Simulation summary

| Crystal | Space group | Case | Theory | Remark | e²qQ/h for ⁶⁹Ga [MHz] | Spin density integrated over the atom's Voronoi cell [electrons] |
|---|---|---|---|---|---|---|
| wurtzite GaN | P63mc | interstitial O, charge -1, spin 1/2, about Cs symmetry, nucleus: Ga with 4 N at 1.95 to 1.99 Å, 4.31 Å from the atom with the most spin, mean of 2 alike | DD-PBE0 on HSE06 geometries | this charge is never the stable one | 12.9 | 0.002 |